DFT results

crystal & case & functional & remark & result \\
\hline
scandium-doped wurtzite AlN (16.7% of cation sites) & (0001) epitaxial film, biaxial strain of -2%, alloy modelled by one Al$_{40}$Sc$_8$N$_{48}$ SQS, spatially uniform P reversal passing through hexagonal BN-like layers & r2SCAN+rVV10 & not checked against measurements & switching barrier 493.4 meV per formula unit; energy of the reversed state relative to the start, with the dopants left in place 1.5 meV per formula unit \\
polar orthorhombic (Pca21) Hf$_{0.5}$Zr$_{0.5}$O$_2$ with Sc on 6.25% of the cation sites and compensating vacancies on 1.56% of the O sites & (111) thin film, 0% epitaxial strain, one Hf$_{15}$Zr$_{15}$Sc$_2$O$_{63}$ SQS supercell, lowest unconstrained path found for ferroelectric switching of 32 f.u. & HSE06 on r2SCAN+rVV10 geometries & not checked against measurements; its saddle is one of uniform reversal & switching barrier 43.9 meV per formula unit \\
polar orthorhombic (Pca21) HfO$_2$ with B on 12.5% of the cation sites and compensating vacancies on 3.12% of the O sites & zero stress, one Hf$_{28}$B$_4$O$_{62}$ SQS supercell, best unconstrained minimum-energy path found for switching 32 f.u. & r2SCAN+rVV10 & not checked against measurements; the saddle is unconfirmed & switching barrier 49.2 meV per formula unit \\
GaN (wurtzite), Mg content 4.17% and Si content 4.17% of cation sites & σ = 0, Ga$_{44}$Mg$_2$Si$_2$N$_{48}$ SQS (one configuration), homogeneous P reversal, wurtzite → h-BN-like → inverted wurtzite & LDA & not checked against measurements & switching barrier 466.7 meV per formula unit; energy of the reversed state relative to the start, with the dopants left in place 0.5 meV per formula unit; spontaneous polarization (half the charge switched along c) 136.9 μC/cm² \\
polar orthorhombic (Pca21) HfO$_2$ with Bi on 12.5% of the cation sites and compensating vacancies on 3.12% of the O sites & stress-free, one Hf$_{28}$Bi$_4$O$_{62}$ SQS, homogeneous ferroelectric reversal, oxygen shifting across the cation planes via the Pbcm phase & HSE06 on r2SCAN+rVV10 geometries & not checked against measurements & switching barrier 209.3 meV per formula unit \\
wurtzite-phase AlN & (0001) epitaxial film, 0% biaxial strain, polarization reversal of 48 formula units along the lowest path found without constraints & r2SCAN & not checked against measurements & switching barrier 92.2 meV per formula unit \\
polar orthorhombic (Pca21) ZrO2 with Ga on 12.5% of the cation sites and F on 6.25% of the anion sites & stress-free, one quasi-random Zr28Ga4O60F4 cell, uniform polarization reversal with oxygen crossing the cation planes, through Pbcm & HSE06 on r2SCAN+rVV10 geometries & not checked against measurements & switching barrier 168.7 meV per formula unit \\
wurtzite GaN with La on 8.33% of the cation sites & (0001) film at 0% biaxial strain, one quasi-random Ga44La4N48 cell, lowest unconstrained path found for polarization reversal in 48 formula units & LDA & not checked against measurements & switching barrier 89.0 meV per formula unit \\
polar orthorhombic (Pca21) HfO$_2$ with Si on 6.25% of the cation sites & (001) film with ε$_{xx}$ = ε$_{yy}$ = -3% in the film plane, one Hf$_{30}$Si$_2$O$_{64}$ SQS supercell, homogeneous reversal, former spacer layers carrying the polarization afterwards and former polar layers acting as spacers & HSE06 on r2SCAN+rVV10 geometries & not checked against measurements & switching barrier 85.4 meV per formula unit \\
GaN (wurtzite), Mg content 4.17% and Nb content 2.08% of cation sites & zero stress, one Ga$_{45}$Mg$_2$NbN$_{48}$ SQS supercell, best unconstrained minimum-energy path found for switching 48 f.u. & PBEsol & not checked against measurements & switching barrier 107.7 meV per formula unit \\
yttrium-doped wurtzite Al$_{0.75}$Sc$_{0.25}$N (16.7% of cation sites) & (0001) epitaxial film, biaxial strain of +2%, alloy modelled by one Al$_{28}$Sc$_{12}$Y$_8$N$_{48}$ SQS, spatially uniform P reversal passing through hexagonal BN-like layers & LDA & not checked against measurements & switching barrier 95.1 meV per formula unit; energy of the reversed state relative to the start, with the dopants left in place 2.0 meV per formula unit \\
polar orthorhombic (Pca21) ZrO$_2$ with Gd on 6.25% of the cation sites and compensating vacancies on 1.56% of the O sites & Zr$_{30}$Gd$_2$O$_{63}$ SQS (one configuration), (111) film strained biaxially by -1%, collective polarization reversal, anions crossing the cation planes, Pbcm-mediated & PBEsol & not checked against measurements & switching barrier 144.3 meV per formula unit; energy of the reversed state relative to the start, with the dopants left in place 22.1 meV per formula unit; spontaneous polarization (half the charge switched along c) 66.8 μC/cm² \\